Computed values

self-supporting (100)-cut sheet of tetragonal anatase (I41/amd) TiO₂ made up of 8 layers of cations, 2×1 cell, with 2 NH3 taken up on each face per 72 Å² cell; one-shot HSE06 on r²SCAN+rVV10 orbitals and geometries (remark: this method missed its lab check; sensitive to the arrangement of H; the k-mesh can miss a band edge); mean bulk-based ionization potential (IP) of the top and bottom surfaces: 6.85 eV
amorphous In-Ga-Zn-O (In:Ga:Zn = 2:1:1), Ga atom (neighbours O at 1.83, 1.87 and 1.92 Å; H at 1.60 Å; nearest metal In at 2.97 Å; 1.6 Å from the defect) at an O vacancy holding one H (charge +1; as H on metal; the missing O was bonded to 1 In, 1 Ga and 1 Zn; nearest metals Ga at 1.8 Å, In at 2.3 Å, Zn at 2.6 Å, Ga at 3.3 Å and Zn at 3.5 Å); LAK ΔSCF on r²SCAN geometries (remark: not checked against measurements; a learned potential made the glass; without the cell's charged background, about 0.2 eV higher per unit of positive charge); gallium 2p core-level binding energy minus its mean value in the film without defects: 0.37 eV
ferroelectric o-phase (Pca21) HfO₂ (111) layer between two grounded Mo-terminated MoN (0001) contacts, 6 cation planes thick, NiAs-type MoN strained to fit the film, abrupt single-domain model, polarization counted from cubic fluorite, at the interface that the polarization points away from; r²SCAN+rVV10 (remark: not checked against measurements; the electrode is strained by up to 5.9%); O(film)–Mo(electrode) contacts per unit interface area: 15.6 per nm²; closest O(film)···Mo(electrode) contact: 2.02 Å; mean separation of film O and electrode Mo atoms in contact across the interface: 2.23 Å; Hf(film)–Mo(electrode) contacts per unit interface area: 31.2 per nm²; closest Hf(film)···Mo(electrode) contact: 2.99 Å; mean separation of film Hf and electrode Mo atoms in contact across the interface: 3.37 Å
gaseous InF3(CO), name: carbonyltrifluoroindium; ωB97M-V//ωB97X-D3(BJ); cation relaxation energy (E_rearranged − E_neutral geometry): -1.80 eV